First-principles data

Within DFT (PBEsol), the V-Mo compound V₅Mo (space group #12) is found to have a lowest zone-centre optic mode frequency (negative when imaginary) of 180.0 cm-1.

SnCdSeO₆ (space group #149) was studied in LDA+U, where its lowest zone-centre optic mode frequency (negative when imaginary) equals 102.5 cm-1, its average high-frequency dielectric constant equals 4.513 and its isotropically averaged refractive index n(λ → ∞) equals 2.124.

InBiTa2O8 (space group P-1) was studied in MACE-MPA-0 (machine-learned potential), where its lowest zone-centre optic mode frequency (negative when imaginary) equals 50.24 cm-1.

the Sc-Ag-Cd compound ScAgCd₂ (space group #225) was studied in SevenNet-l3i5 (machine-learned potential), where its lowest zone-centre optic mode frequency (negative when imaginary) equals 88.34 cm-1.